Simulation summary

HfNbIn [I4mm], (110) surface, 17.5 Å film / r2SCAN+D3(BJ) / density of states within about 0.2 eV of the Fermi level 1.201 states/eV per atom
monoclinic ordered InSe0.75S0.25 [No. 10], atomically thin sheet, 1L / vdW-DF2 / mean electron mass 0.18 electron masses
orthorhombic Cr1 Mn1 O4 [No. 63], In_Cr, on 1 of 6 sublattice sites / HSEsol (remark: not the ground state) / net spin moment of the cell 27 μB / largest spin moment on one atom 4.187 μB
monoclinic ordered AgIn0.5Ga0.5S2 [No. 12] / DFT-r2SCAN / lattice constant a 6.436 Å / lattice constant b 3.717 Å / lattice constant c 14.82 Å / density 4.950 g/cm³ / mean distance to the nearest neighbour 2.394 Å / mean distance from In to its 6 nearest neighbours 2.588 Å
rhombohedral ordered In0.4Ga0.6P0.6As0.4 [No. 160], neutral V_Ga (site 1 of 3), 40-atom supercell, elemental reference states / DFT-PBEsol (remark: doubtful) / defect formation energy 2.70 eV
tetragonal Al1 Ni2 Ti2 [No. 127], (100) slab, 6.7 Å thin film / HSE12s / work function 3.93 eV
Ba4Au3Al [Pmm2], neutral Al-on-Au antisite (site 1 of 3), 32-atom cell, from the pure elements / DFT-PBEsol / defect formation energy 1.13 eV
monoclinic C2 Cr3 Mo1 Nb1 [No. 8] / DFT (LDA) (remark: doubtful: it includes the strain energy of another functional's geometry) / energy of mixing from Mo2Cr3C2 and Nb2Cr3C2 in the C2/m structure 4.101 meV/atom
orthorhombic B2 Co3 Mn1 [No. 42] / DFT-r2SCAN / volume 8.9 Å³ per atom
trigonal Hf3 S4 Te2 [No. 164], neutral Te_Hf (3-fold site), 36-atom simulation cell / rVV10 / density of states within about 0.4 eV of the Fermi level 0.197 states/eV per atom
cubic Cr1 Rh3 [No. 221] / PBEsol+DMFT / largest lasting moment of a d shell in the paramagnet 1.960 μB / largest instantaneous moment of a d shell 2.817 μB
rhombohedral Br2 H6 S1 Se1 [No. 160] / PBEsol+D3 (remark: doubtful: it relaxed to a cell whose proportions differ from the given one's by over 8%) / hole mass (harmonic mean over directions) 0.663 m_e / shear modulus (Hill average) 10.87 GPa / Young's modulus (Hill average) 28.52 GPa / elastic constant C11 58.76 GPa / elastic constant C12 20.57 GPa / elastic constant C13 18.20 GPa
monoclinic La2 Ni2 O5 [No. 15] / DFT-HSE06 / largest spin moment on one atom 1.706 μB
tetragonal Be1 Se4 Zn3 [No. 121], (100) slab, 11.0 Å thin film / DFT-PBEsol / surface energy 1.14 J/m²
trigonal C1 O2 Zr6 [No. 162], (10-10) slab, 4.9 Å thin film / DFT-HSE06 / work function 3.13 eV
Ga4Al2As5Sb [P1], neutral Al-on-Ga antisite (site 2 of 4), 24-atom cell, from the pure elements / DFT-PBEsol / defect formation energy -0.25 eV